DFT results

We ran PBE+D3(BJ) on lithium formate monohydrate (LiCH3O3) (biaxially strained by -1% in the (001) plane) (remark: doubtful) and found that its orientationally averaged effective hole mass (harmonic average) is 5.139 mₑ.
We ran PBEsol on ScCuSiO4 (space group I2_12_12_1) (P = 3 GPa) and found that its electron effective mass is 0.56 mₑ.
We ran PBE0 on MoSeTe (space group P3m1) (ordered P3m1 structure with 14% unlike-atom pairs) and found that its computed bandgap energy is 1.16 eV.
We ran HSE06@PBE on InLiTl2Cl6 (space group P-3m1) (+1% uniaxial strain parallel to [0001]) and found that its computed E_g (direct) is 4.906 eV.